DFT results

Formula & System & Theory & Remark & Result \\
\hline
SiI$_{2}$N(CH$_{3}$)$_{2}$* → N(CH$_{3}$)$_{2}$* + SiI$_{2}$* on Si-terminated tetragonal MoSi$_{2}$(112) & - & RPBE//rev-vdW-DF2 & - & forward activation barrier from the adsorbed reactant 0.16 eV \\
the reaction CH2NC* → CH2* + CN* on Co/Si-terminated CoSi(100) & - & rev-vdW-DF2 & this method missed its lab check & forward activation barrier from the adsorbed reactant 1.04 eV \\
reaction Ta((CH3)3CN)(N(CH3)2)3* → Ta((CH3)3CN)(CH3NCH2)(N(CH3)2)2* + H* on Al-terminated Al3Ta(110) precovered with 15.1 H per nm² & 1.86 nm² cell & RPBE//rev-vdW-DF2 & the reactant is unbound in this method, so this means little & forward activation barrier from the adsorbed reactant 1.70 eV \\
dissociation of adsorbed CH$_{2}$NH into adsorbed CHNH and H on the N/Ti-terminated TiN(100) surface & - & optB88-vdW//rev-vdW-DF2 & the same calculation in rev-vdW-DF2 missed its lab check & forward activation barrier from the adsorbed reactant 1.22 eV; apparent activation energy relative to the gas-phase reactant 0.12 eV \\
surface reaction CH$_{3}$OH_ads → CH$_{3}$_ads + OH_ads over Ir(211) & - & rev-vdW-DF2 & this method missed its lab check & forward activation barrier from the adsorbed reactant 1.47 eV; apparent activation energy relative to the gas-phase reactant 0.55 eV \\
the reaction Mo(NH)Br* → MoNBr* + H* on Mo/N-terminated β-Mo2N(001) & - & rev-vdW-DF2 & this method missed its lab check & forward activation barrier from the adsorbed reactant 1.04 eV \\
decomposition SiCl$_{2}$I$_{2}$* → SiCl$_{2}$I* + I* over Ni-terminated δ-Ni$_{2}$Si(100), indexed with b < a < c & - & r2SCAN+rVV10//rev-vdW-DF2 & the same calculation in rev-vdW-DF2 missed its lab check; the barrier may be too low, as DFT didn't follow the whole path & forward activation barrier from the adsorbed reactant 0.41 eV; apparent activation energy relative to the gas-phase reactant -1.46 eV \\
formation of cyclo[CCCH$_{2}$CH$_{2}$CHCHCH$_{2}$CH]* and H* from cyclo[CCH$_{2}$CH$_{2}$CHCHCH$_{2}$CHCH]* on the Rh(211) facet & - & rev-vdW-DF2 & this method missed its lab check & forward activation barrier from the adsorbed reactant 0.60 eV \\
the reaction HCO* → CH* + O* on Si-terminated MnP-type RhSi(011) (axes b < a < c) & - & RPBE//rev-vdW-DF2 & - & forward activation barrier from the adsorbed reactant 1.26 eV \\
SiH$_{2}$I* → SiHI* + H* on the Si-terminated tetragonal WSi$_{2}$(112) surface & - & RPBE//rev-vdW-DF2 & - & forward activation barrier from the adsorbed reactant 0.56 eV \\
SiI$_{2}$N(C(CH$_{3}$)(NCH$_{3}$))(CH$_{3}$)* → SiIN(C(CH$_{3}$)(NCH$_{3}$))(CH$_{3}$)* + I* on the Si-terminated CoSi$_{2}$(111) surface & - & RPBE//rev-vdW-DF2 & - & forward activation barrier from the adsorbed reactant 0.20 eV \\
reaction RuO(dmpd)* → RuO* + dmpd* on Ru(10-15) & dmpd: 2,4-dimethylpentadienyl & optB88-vdW//rev-vdW-DF2 & the same calculation in rev-vdW-DF2 missed its lab check & forward activation barrier from the adsorbed reactant 0.31 eV \\
elementary step CH$_{2}$C(N)CH$_{2}$O* + * → CH$_{2}$C(N)CHO* + H* on Cu(111) & - & rev-vdW-DF2 & this method missed its lab check & forward activation barrier from the adsorbed reactant 0.98 eV \\
the reaction Al(CH3)3F* → Al(CH3)3* + F* on Mo(321) & - & rev-vdW-DF2 & this method missed its lab check; a bond is so stretched that an adsorbate may be little more than its pieces; only an estimate, as no saddle converged & forward activation barrier from the adsorbed reactant 0.40 eV \\
SiHI$_{3}$* dissociation to SiI$_{3}$* + H* over the Ru/Si-terminated CsCl-type RuSi(110) slab & - & r2SCAN+rVV10//rev-vdW-DF2 & the same calculation in rev-vdW-DF2 missed its lab check; the path may rise further; it probably has a faster way to split; only an estimate, as no saddle converged & forward activation barrier from the adsorbed reactant 0.30 eV; apparent activation energy relative to the gas-phase reactant -0.95 eV \\
*RuCl(CO)$_{3}$ → *Ru(CO)$_{3}$ + *Cl on RuAl(100) (Al-terminated) & - & RPBE//rev-vdW-DF2 & the top lies below the separated reactants or products & forward activation barrier from the adsorbed reactant -0.19 eV \\
the reaction CN* → C* + N* on Si-terminated NiSi2(111) & - & optB88-vdW//rev-vdW-DF2 & the same calculation in rev-vdW-DF2 missed its lab check; the surface itself rearranges; a much lower path may exist & forward activation barrier from the adsorbed reactant 2.78 eV \\
dissociation of adsorbed CHCC into adsorbed CCC and H on the Al/Co-terminated CoAl(110) surface & - & rev-vdW-DF2 & this method missed its lab check; the program warned about an electronic state & forward activation barrier from the adsorbed reactant 0.68 eV \\
reaction Ti(CH$_{3}$NCH$_{2}$)* → Ti* + CH$_{3}$NCH$_{2}$* on Al-terminated Al$_{3}$Ti(110) & - & r2SCAN+rVV10//rev-vdW-DF2 & the same calculation in rev-vdW-DF2 missed its lab check & forward activation barrier from the adsorbed reactant 1.47 eV \\
decomposition of adsorbed AlH(CH$_{3}$)Cl to adsorbed AlHCl and adsorbed CH$_{3}$ on Al/Rh-terminated RhAl(110) & - & optB88-vdW//rev-vdW-DF2 & the same calculation in rev-vdW-DF2 missed its lab check & forward activation barrier from the adsorbed reactant 0.69 eV; apparent activation energy relative to the gas-phase reactant -1.88 eV \\
elementary step CH$_{2}$CC* + * → CHCC* + H* on Co(0001) & - & rev-vdW-DF2 & this method missed its lab check & forward activation barrier from the adsorbed reactant 0.85 eV \\
AlHI_ads → AlH_ads + I_ads on aluminum-terminated theta-phase CuAl$_{2}$(001) & - & rev-vdW-DF2 & this method missed its lab check & forward activation barrier from the adsorbed reactant 0.16 eV \\
*TaCl$_{5}$ → *TaCl$_{4}$ + *Cl on TaSi$_{2}$(10-12) (Si-terminated) & - & RPBE//rev-vdW-DF2 & - & forward activation barrier from the adsorbed reactant 0.24 eV; apparent activation energy relative to the gas-phase reactant 0.18 eV \\
*SiClN(CH$_{3}$)$_{2}$ → *SiN(CH$_{3}$)$_{2}$ + *Cl on NbSi$_{2}$(10-12) (Si-terminated) & - & rev-vdW-DF2 & this method missed its lab check & forward activation barrier from the adsorbed reactant 0.70 eV \\